formula & case & method & remark & last normal stress before it first gives way [GPa] \\
\hline
Se substituting for Cu at the Σ5 (210)[001] symmetric tilt grain boundary in fcc Cu & one Se atom per 0.14 nm² of boundary, pulled along its normal at 0 K with the lateral lattice held, 30-site bicrystal 3.6 Å across at its narrowest with boundaries 12 Å apart & RPBE & not checked against measurements & 2.9 \\